Computed values

| Formula | Case | Functional | Remark | Result |
|---|---|---|---|---|
| the aqueous cleavage of the Si-N bond of Si(OH)3-N(SiH3)2 (a cluster model of silicon nitride) by HCl | 3 further explicit waters, etchant at 1 mol/L, its parts already together, direct path with no adduct | LC-ωPBE-D3(BJ)/SMD//B3LYP-D4 | this method missed its lab check | ΔG of the reactant complex vs. separated reactants (25 °C) 17.4 kJ mol⁻¹; ΔG(separated reactants → TS, 25 °C) for concerted Si–Cl formation and Si–N cleavage 59.7 kJ mol⁻¹; ΔG(separated reactants → product complex) at 25 °C 22.0 kJ mol⁻¹ |
| the aqueous oxidation of the Si-Si bond of Si(OH)3-SiH3 (a cluster model of silicon) by Cl2 | 3 further explicit waters, etchant at 1 mol/L, one-step oxidation | LC-ωPBE-D3(BJ)/SMD//B3LYP-D4 | this method missed its lab check | ΔG of the reactant complex vs. separated reactants (25 °C) 19.6 kJ mol⁻¹; Gibbs energy of the transition state relative to the separated reactants (2 Si-Cl bonds form, Si-Si breaks and Cl-Cl breaks, 25 °C) 97.3 kJ/mol; ΔG(separated reactants → product complex) at 25 °C -406.7 kJ mol⁻¹ |